First-principles data

G₀W₀@r2SCAN predicts that Zr4Ru [I4/m] has a G0W0 electron lifetime at 2 eV of 4.9 fs, a λ_IMFP of electrons at an energy of 2 eV (G0W0) of 1.28 nm, a λ_IMFP of electrons at an energy of 5 eV (G0W0) of 0.4 nm, a G0W0 hole lifetime at 2 eV of 4.6 fs and a hot-hole inelastic mean free path λ_h at 2 eV from one-shot GW of 0.9 nm.
r2SCAN+U predicts that monoclinic magnesium iodate [P21] has a rigidity modulus of 23 GPa and an elastic modulus of 57 GPa.
anisotropic Eliashberg theory in r2SCAN predicts that orthorhombic BaRu2Ge2 [Fddd] has an anisotropic Eliashberg Tc with the r2SCAN functional (incl. SOC correction, if any) of 0.0 K.
BSE on r2SCAN gives orthorhombic KNbWO6 [Ima2] a X-ray linear dichroism (XLD) at the oxygen K edge of 1.48 Mb and an E_CBM − E_peak for the first O K-edge XANES peak (BSE) of 1.7 eV.
PBEsol gives monoclinic molybdenum sesquisulfide [P21/m] (wavelength: 555, thickness: 200) a lowest plasma energy E_p over electric-field directions of 1.54 eV, a ratio of the second-largest to the largest principal plasma energy of 0.45, a power reflection coefficient at 555 nm of 45 %, a Q_LSP (−ε′/ε″) at 555 nm of 0.00, a color coordinate L* of 73 and an a* value of -3.
r2SCAN predicts that orthorhombic Gd3YV4O16 [C222] has an enthalpy of formation of -3.26 eV atom⁻¹.
r2SCAN+rVV10 gives tetragonal Y5MgTe4 [I4/m] a computed band gap of 0.00 eV.
G₀W₀@r2SCAN gives trigonal tin ditelluride [P-3m1] a G0W0 electron lifetime at 2 eV of 13.5 fs, a λ_IMFP of electrons at an energy of 2 eV (G0W0) of 7.4 nm, a λ_IMFP of electrons at an energy of 5 eV (G0W0) of 2.4 nm, a G0W0 hole lifetime at 2 eV of 4.3 fs and a hot-hole inelastic mean free path λ_h at 2 eV from one-shot GW of 4.3 nm.